Calculated properties

Within LDA, α-quartz SiO2 (space group P3221) (+0.5% biaxial strain in the (0001) plane) (remark: doubtful) is found to have an orientationally averaged effective hole mass (harmonic average) of 3.110 mₑ.
Within PBEsol, GeVCSn (space group Pmm2) is found to have an average DOS within approximately ±0.2 eV of the Fermi level of 0.634 states/eV per atom and a Fermi velocity averaged over the Fermi surface of 3.692 10⁵ m/s.